When Ni1 P4 Pt1 [P-1, No. 2] is calculated with r2SCAN+D4, the bulk modulus is 135 GPa. When As1 Ga2 Ge1 P3 Zn1 [Cm, No. 8] (carriers: holes, level: amset, length: 16, thickness: 5, oxide: 1, gates: 2, supply: 0.7, off: -8) is calculated with DEVSIM, from AMSET on r2SCAN's bands, the on-current of the p-type transistor is 966 μA/μm. When Ir2 O6 Sc1 [P-31m, No. 162] is calculated with r²SCAN, the net moment is 0.0 μB/atom. When O2 Zr1 (phase not stated) is measured, the band gap is 5.8 eV (gate oxide). When O2 Zr1 [Pbca, No. 61] is calculated with HSE06, the calculated band gap is 5.4 eV. We ran r²SCAN on Y2BeSi [Amm2] and found that its shear modulus is 56 GPa and its Young's modulus is 135 GPa. When O8 Sn5 [P21/c, No. 14] is calculated with r2SCAN+rVV10, the volume is 14 Å³/atom. We ran r2SCAN+rVV10 on As1 Ca1 Sn1 [P4/nmm, No. 129] and found that its mean surface energy of the equilibrium shape is 0.54 J/m², its share of the equilibrium shape on its main form of face is 62 %, its flatness of the equilibrium shape is 1.23, its elongation of the equilibrium shape is 1 and its formation energy of a 5 nm particle is -0.745 eV per atom. When Mo1 O6 Y2 [C2/c, No. 15] is calculated with r2SCAN+U, the net moment is 0.0 μB/atom.